Computed values

DFT (PBEsol) run on ordered Ta0.25Nb0.75W0.75Mo0.25 [R3m, #160], neutral point defect Nb_W (next to 1 Mo, 4 Nb, 3 Ta and 6 W), 32-atom simulation cell finished: near-Fermi-level density of states (DOS, window half-width ≈ 0.4 eV) = 0.740 states/eV per atom
DFT (PBEsol) run on HfTaSi2C4 [P3m1, #156] finished: lowest ω_opt(Γ) (< 0 if imaginary) = 51.88 1/cm
optB88-vdW run on (100) HfTi2Al2 surface [P4/mbm, #127], d_slab = 7.4 Å (remark: doubtful: it includes the strain energy of another functional's geometry) finished: specific surface energy = 2.1 J m-2
DFT (r2SCAN) run on Cr2FeGaN [P4/mmm, #123], neutral point defect Cr_Fe, supercell size: 30 atoms, reference: pure elements (remark: doubtful: the cell may not be fully relaxed) finished: E_f = -0.6 eV
HSE12s run on (110) ZrNbN surface [P4/nmm, #129], d_slab = 9.3 Å finished: computed bandgap energy = 0.0 eV
hybrid DFT (HSE06) run on Hf3SiO8 [P-43m, #215] finished: cell parameter a = 4.996 angstrom
hybrid DFT (HSE06) run on Cd4HgS2Se3 [P1], neutral Hg interstitial, 30-atom cell finished: displacement d_max of the most displaced host atom = 0.281 angstrom
DFT (r2SCAN) run on (10-10) Yb3AuIn3Ge2 surface [P-62m, #189], d_slab = 12.6 Å finished: ⟨d_NN⟩ = 2.864 angstrom, height difference between the highest and lowest nuclei in the film = 11.34 angstrom, minimum atomic pair distance r_min = 2.741 angstrom
PET-OMat-S (machine-learned potential) run on (100) ordered InP0.2As0.4Sb0.4 surface [I-4m2, #119], d_slab = 8.8 Å finished: specific surface energy = 0.4 J m-2
DFT (PBEsol) run on Ba4Zn4P2BiSbO2 [P1, #1] (remark: doubtful: it relaxed to a cell whose proportions differ from the given one's by over 8%) finished: atomic volume = 23 Å³ per atom
PET-OMat-S (machine-learned potential) run on Sc2PdPt3Zn3 [Cm] finished: ΔH_f = -0.8 eV atom⁻¹
hybrid DFT (HSE06) run on (11-20) Sc3O surface [P6322, #182], d_slab = 8.4 Å finished: near-Fermi-level density of states (DOS, window half-width ≈ 0.2 eV) = 0.687 states/eV per atom
GAM run on (10-10) YNi2Ga surface [P63/mmc, #194], d_slab = 10.6 Å (remark: doubtful) finished: near-Fermi-level density of states (DOS, window half-width ≈ 0.2 eV) = 0.754 states/eV per atom
DFT (r2SCAN) run on Ba2Ag4Sn3Bi [P-4m2, #115], neutral point defect Bi_Ag (site 2 of 3), 30-atom simulation cell finished: mean radial shift ⟨Δr⟩ of the defect's first neighbours (negative if inward) = 0.203 angstrom, displacement d_max of the most displaced host atom = 0.206 angstrom
hybrid DFT (HSE06) run on Pd3Cu2 [C2/m] finished: atomic volume = 14 Å³ per atom
DFT (PBEsol) run on VOF [P41212], (001) surface, 4.6 Å film finished: net magnetization = 0.7 μ_B/atom